First-principles data

AsBaBiO₆ (space group P312) by PBEsol → shear modulus (VRH average) 38.20 GPa, Young's modulus E in the Hill approximation 100.6 GPa, single-crystal elastic constant C11 189.0 GPa, single-crystal elastic constant C12 97.36 GPa, single-crystal elastic constant C13 49.78 GPa